Simulation summary

monoclinic Ba(VO)2(HSeO3)2(SeO3)2 (space group P2_1/c) / r2SCAN+U / number of electrons in occupied 4p states per Se atom: 2.0 / barycentre of the filled part of the Se 4p band referenced to the valence band edge Ev: -6.01 eV / number of electrons in occupied 2p states per O atom: 4.8 / barycentre of the filled part of the O 2p band referenced to the valence band edge Ev: -3.87 eV
Li4GdOsO6 (space group C2) / r2SCAN / number of electrons in occupied 5d states per Gd atom: 1.3 / barycentre of the filled part of the Gd 5d band referenced to the valence band edge Ev: -3.93 eV / number of electrons in occupied 4f states per Gd atom: 7.1 / barycentre of the filled part of the Gd 4f band referenced to the valence band edge Ev: -2.92 eV / number of electrons in occupied 5d states per Os atom: 5.3 / barycentre of the filled part of the Os 5d band referenced to the valence band edge Ev: -4.21 eV
K2SrCu2Cl6 (space group C2/m) / r2SCAN+rVV10 / number of electrons in occupied 3p states per K atom: 6.0 / barycentre of the filled part of the K 3p band referenced to the valence band edge Ev: -13.62 eV / number of electrons in occupied 3d states per Cu atom: 9.8 / barycentre of the filled part of the Cu 3d band referenced to the valence band edge Ev: -0.81 eV / number of electrons in occupied 3p states per Cl atom: 5.7 / barycentre of the filled part of the Cl 3p band referenced to the valence band edge Ev: -3.71 eV
hexagonal Rb4K2SbAs (space group P-6m2) / r2SCAN+rVV10 / number of electrons in occupied 5p states per Sb atom: 4.8 / barycentre of the filled part of the Sb 5p band referenced to the valence band edge Ev: -0.43 eV / number of electrons in occupied 4s states per As atom: 1.8 / barycentre of the filled part of the As 4s band referenced to the valence band edge Ev: -8.41 eV / number of electrons in occupied 4p states per As atom: 4.7 / barycentre of the filled part of the As 4p band referenced to the valence band edge Ev: -0.30 eV
triclinic C23H15NO (space group P-1) / r2SCAN+rVV10 / number of electrons in occupied 2p states per C atom: 2.8 / barycentre of the filled part of the C 2p band referenced to the valence band edge Ev: -4.84 eV / number of electrons in occupied 1s states per H atom: 0.7 / barycentre of the filled part of the H 1s band referenced to the valence band edge Ev: -5.69 eV / number of electrons in occupied 2p states per O atom: 4.6 / barycentre of the filled part of the O 2p band referenced to the valence band edge Ev: -3.14 eV
trigonal Nb6Mo2Ga (space group P-3m1) / r2SCAN / number of electrons in occupied 4d states per Nb atom: 4.2 / niobium 4d band centre (filled states only, Fermi level at zero): -1.98 eV / number of electrons in occupied 4d states per Mo atom: 5.3 / molybdenum 4d band centre (filled states only, Fermi level at zero): -2.06 eV / number of electrons in occupied 4s states per Ga atom: 1.1 / gallium 4s band centre (filled states only, Fermi level at zero): -7.14 eV
tetragonal SrLa2PtO5 (space group P4/mbm) / r2SCAN / number of electrons in occupied 2p states per O atom: 4.9 / barycentre of the filled part of the O 2p band referenced to the valence band edge Ev: -3.10 eV
monoclinic Ba6Sr2Ca (space group P2_1/m) / r2SCAN / number of electrons in occupied 5p states per Ba atom: 6.0 / barium 5p band centre (filled states only, Fermi level at zero): -14.65 eV
C8H12N2O6 (space group P21/c) / r2SCAN+rVV10 / number of electrons in occupied 2p states per N atom: 3.6 / barycentre of the filled part of the N 2p band referenced to the valence band edge Ev: -4.98 eV
tetragonal YMg9Zn2 (space group I4_1/amd) / r2SCAN / number of electrons in occupied 4d states per Y atom: 2.6 / yttrium 4d band centre (filled states only, Fermi level at zero): -1.26 eV / number of electrons in occupied 3d states per Zn atom: 10 / zinc 3d band centre (filled states only, Fermi level at zero): -7.57 eV
triclinic C15H13N3O2S (space group P-1) / r2SCAN+rVV10 / number of electrons in occupied 2p states per N atom: 3.4 / barycentre of the filled part of the N 2p band referenced to the valence band edge Ev: -5.16 eV / number of electrons in occupied 3p states per S atom: 1.6 / barycentre of the filled part of the S 3p band referenced to the valence band edge Ev: -7.87 eV
tetragonal RbK2ZnH5 (space group I4/mcm) / r2SCAN / number of electrons in occupied 4p states per Rb atom: 6.0 / barycentre of the filled part of the Rb 4p band referenced to the valence band edge Ev: -10.34 eV / number of electrons in occupied 3p states per K atom: 6.0 / barycentre of the filled part of the K 3p band referenced to the valence band edge Ev: -13.30 eV / number of electrons in occupied 3d states per Zn atom: 10 / barycentre of the filled part of the Zn 3d band referenced to the valence band edge Ev: -5.61 eV
YRh4In (space group F-43m) / r2SCAN / number of electrons in occupied 5p states per In atom: 2.0 / indium 5p band centre (filled states only, Fermi level at zero): -3.35 eV
monoclinic CoCr3(PO4)4 (space group Pm) / r2SCAN+U / number of electrons in occupied 2p states per O atom: 5.0 / barycentre of the filled part of the O 2p band referenced to the valence band edge Ev: -3.88 eV
monoclinic CsSeO3F (space group P2_1/c) / r2SCAN / number of electrons in occupied 2p states per F atom: 5.5 / barycentre of the filled part of the F 2p band referenced to the valence band edge Ev: -3.80 eV
triclinic C26H31NO4 (space group P1) / r2SCAN+rVV10 / number of electrons in occupied 2p states per N atom: 3.4 / barycentre of the filled part of the N 2p band referenced to the valence band edge Ev: -3.81 eV
rhombohedral NaSr3IrO6 (space group R-3c) / r2SCAN / number of electrons in occupied 5d states per Ir atom: 6.4 / barycentre of the filled part of the Ir 5d band referenced to the valence band edge Ev: -4.54 eV / number of electrons in occupied 2p states per O atom: 5.1 / barycentre of the filled part of the O 2p band referenced to the valence band edge Ev: -3.17 eV
triclinic AgCr(PO4)2 (space group P-1) / r2SCAN+U / number of electrons in occupied 4d states per Ag atom: 9.5 / silver 4d band centre (filled states only, Fermi level at zero): -2.65 eV / number of electrons in occupied 3d states per Cr atom: 3.9 / chromium 3d band centre (filled states only, Fermi level at zero): -3.43 eV / number of electrons in occupied 3p states per P atom: 1.0 / phosphorus 3p band centre (filled states only, Fermi level at zero): -5.62 eV
tetragonal UOCl4 (space group I4/m) / r2SCAN+rVV10 / number of electrons in occupied 3p states per Cl atom: 5.1 / barycentre of the filled part of the Cl 3p band referenced to the valence band edge Ev: -1.21 eV
triclinic C14H16N2O8Zn (space group P-1) / r2SCAN+rVV10 / number of electrons in occupied 2p states per C atom: 2.6 / barycentre of the filled part of the C 2p band referenced to the valence band edge Ev: -5.32 eV / number of electrons in occupied 2p states per O atom: 4.8 / barycentre of the filled part of the O 2p band referenced to the valence band edge Ev: -3.48 eV
tetragonal HfNbC2 (space group P4/mmm) / r2SCAN / number of electrons in occupied 5d states per Hf atom: 2.8 / number of electrons in occupied 4d states per Nb atom: 3.8 / number of electrons in occupied 2p states per C atom: 3.3 / carbon 2p band centre (filled states only, Fermi level at zero): -3.93 eV
tetragonal Pd2PtSb (space group P4/mmm) / r2SCAN / number of electrons in occupied 4d states per Pd atom: 9.3 / palladium 4d band centre (filled states only, Fermi level at zero): -3.21 eV / number of electrons in occupied 5d states per Pt atom: 9.1 / platinum 5d band centre (filled states only, Fermi level at zero): -3.48 eV / number of electrons in occupied 5s states per Sb atom: 1.6 / antimony 5s band centre (filled states only, Fermi level at zero): -10.34 eV
C9H19Br2N3O5Pt (space group P-1) / r2SCAN+rVV10 / number of electrons in occupied 2p states per N atom: 3.8 / barycentre of the filled part of the N 2p band referenced to the valence band edge Ev: -5.70 eV / number of electrons in occupied 1s states per H atom: 0.6 / barycentre of the filled part of the H 1s band referenced to the valence band edge Ev: -5.25 eV / number of electrons in occupied 5d states per Pt atom: 8.0 / barycentre of the filled part of the Pt 5d band referenced to the valence band edge Ev: -3.19 eV
orthorhombic YSc2Se4 (space group Cmcm) / r2SCAN / number of electrons in occupied 4d states per Y atom: 1.8 / number of electrons in occupied 3d states per Sc atom: 1.8 / number of electrons in occupied 4p states per Se atom: 4.8 / selenium 4p band centre (filled states only, Fermi level at zero): -4.51 eV